Simulation summary

DFT (r2SCAN) run on HgNaSb (P4/nmm, #129) finished: density = 6.889 g/cm³, mean distance to the nearest neighbour = 3.055 Å, lattice constant a = 4.741 Å, lattice constant c = 7.406 Å, mean distance from the Hg site to its 4 nearest neighbours = 2.984 Å
EAM (force field) run on AlPd6Ta (P4/mmm, #123) finished: lowest optical phonon at the zone centre (negative if imaginary) = 84.75 cm⁻¹
hybrid DFT (HSE06) run on CuAuZr (P-6m2, #187) (remark: doubtful: it includes the strain energy of another functional's geometry) finished: formation energy = -0.4 eV/atom
PET-OMAD-S (machine-learned potential) run on Cd2PbSeTe2 (Cm, #8), [010] axis strained uniaxially by -0.75% finished: volume = 35 Å³/atom
DFT-PBEsol run on Rb2HOBr (P2_1/m, #11) finished: volume = 26 Å³/atom
DFT (r2SCAN) run on Cu4SnP10 (R3m) finished: lowest optical phonon at the zone centre (negative if imaginary) = 68.13 cm⁻¹, mean lattice thermal conductivity at 300 K = 2.410 W/(m K), lattice thermal conductivity across the c axis at 300 K = 2.249 W/(m K), lattice thermal conductivity along the c axis at 300 K = 2.733 W/(m K), mean lattice thermal conductivity at 300 K with a single isotope of each element = 2.435 W/(m K)
r2SCAN+rVV10 run on MoZr2Se3Te3 (Cm) (remark: not the ground state) finished: lowest optical phonon at the zone centre (negative if imaginary) = 59.43 cm⁻¹
optB88-vdW run on Hf3GeSn2 (P3m1, #156) finished: lowest optical phonon at the zone centre (negative if imaginary) = 14.41 cm⁻¹